ordered In0.5Ga0.5Se0.5Te0.5, two-dimensional (2D) nanosheet, 180°-twisted bilayer with Te in the hollow position
functional: optB88-vdW
calculated Eg: 0.88 eV

rock-salt GdN
functional: PBEsol
total magnetic moment per atom: 3.50 Bohr magnetons per atom
lab value: saturation moment per atom = 3.3 μB (0 K)

FeCoPd (P3m1)
functional: PET-OMat-S (machine-learned potential)
V/N: 12.9 Å^3/atom

NiBr2, two-dimensional (2D) nanosheet, two stacked monolayers, same orientation, bromine above deeper-lying bromine
functional: SevenNet-l3i5+D3(BJ) (machine-learned potential)
bilayer binding energy: 0.249 J/m²

ZnHgSiSe4 (No. 82)
functional: PET-OMAD-S (machine-learned potential)
bulk modulus: 40 GPa

PdTiHfZrSi4 (No. 6), (2+2) SL
functional: PET-OMat-S (machine-learned potential)
V/N: 16.3 Å^3/atom

VTiMoNbSi4 (No. 25), (1+1) SL
functional: MACE-MPA-0 (machine-learned potential)
formation energy: -0.31 eV per atom

VWO4 (No. 30)
functional: PET-OMat-S (machine-learned potential)
V/N: 11.4 Å^3/atom

KNaTaNbO6 (R3), 1 + 1 superlattice
functional: SevenNet-l3i5 (machine-learned potential)
formation energy: -2.53 eV per atom

ZnHf2 (No. 139)
functional: r²SCAN
formation energy: -0.20 eV per atom

Cd3ZnTeSSe2 (Pm), 1 + 1 superlattice
functional: PBE
remark: doubtful: the cells may differ in a second way, such as a distortion that only some of them made, so their differences needn't come from the stated change
electron effective mass: 0.09 mₑ

Sb2SSeI2 (No. 31)
functional: PBE+D3(BJ)
V/N: 29.8 Å^3/atom

CuMgO2 (No. 187)
functional: r²SCAN
calculated Eg: 0.00 eV

MnS2, two-dimensional (2D) nanosheet, parallel-stacked bilayer, S on top of S
functional: LDA
work function Φ: 6.01 eV

ordered PbGe0.5Sn0.5 (No. 115)
functional: revTPSS
formation energy: 0.31 eV per atom

Zr3CN (No. 155)
functional: PBEsol
DOS within ~0.4 eV of EF: 0.609 states/eV per atom

Bi2PbTe4, two-dimensional (2D) nanosheet, two monolayers in the same orientation, tellurium above bismuth
functional: LDA
E_vac − E_CBM: 4.68 eV

NbW2CrAs2 (P4mm)
functional: PET-OMat-S (machine-learned potential)
elastic constant C44: 81.95 GPa
highest Γ-point phonon frequency of the simulation cell: 268.5 cm^-1

SnSeTe, two-dimensional (2D) nanosheet, bilayer, 180° twist, Te on top of Te
functional: PBE+D3(BJ)
a: 3.976 Å
⟨dNN⟩: 2.833 Å
height difference Δz between the highest and lowest atoms: 9.369 Å
center-to-center interlayer distance: 5.981 Å

Al4IrNiCo2 (No. 123), (2+2) SL
functional: TPSS
DOS within ~0.4 eV of EF: 0.471 states/eV per atom

ordered Cd0.75Zn0.25S0.5Te0.5 (No. 6)
functional: PET-MAD-S 1.6 (machine-learned potential)
θD from the mean sound velocity: 198.4 K

Pt3Se4Te2, sheet, two layers, parallel, Se over Pt
functional: PBE+D3(BJ)
remark: doubtful
DOS within ~0.2 eV of EF: 0.268 states/eV per atom

FeMnPb4Se4Te2 (No. 156), (1+1) SL
functional: PBEsol
DOS within ~0.4 eV of EF: 0.452 states/eV per atom
near-EF spin polarization: -39.38 %
largest atomic spin magnetic moment: 4.204 Bohr magnetons

GeSb2S4, two-dimensional (2D) nanosheet, bilayer, 180° twist, S on top of Sb
functional: LDA
remark: doubtful
work function Φ: 5.01 eV

Li2TaNbO6 (R3)
functional: PBEsol
calculated Eg: 3.48 eV

AuPt (No. 67), (4+4) SL
functional: PBEsol
D_calc: 20.17 g/cc
⟨dNN⟩: 2.739 Å
a: 2.767 Å
lattice constant b: 4.809 Å
c lattice constant: 19.40 Å
average distance between Au and its 10 nearest neighbours: 2.804 Å

GeScSbSe4, two-dimensional (2D) nanosheet
functional: r²SCAN
remark: doubtful: it includes the strain energy of another functional's geometry
formation energy: -0.47 eV per atom

WSe2, two-dimensional (2D) nanosheet, bilayer, 180° twist, Se on top of W
functional: LDA
calculated smallest valence-to-conduction band gap at the same k-point: 1.685 eV

ordered BTa0.5Nb0.5O4 (No. 51), (2+2) SL
functional: PBEsol
remark: doubtful
hole effective mass (harmonic mean over directions): 1.904 mₑ

CoPtGeSi (P4mm)
functional: PET-OMat-S (machine-learned potential)
V/N: 13.9 Å^3/atom

W2FeMnSi4 (No. 25), (1+1) SL
functional: MACE-MPA-0 (machine-learned potential)
bulk modulus: 151 GPa

NbVAsP (No. 44)
functional: PBEsol
V/N: 15.1 Å^3/atom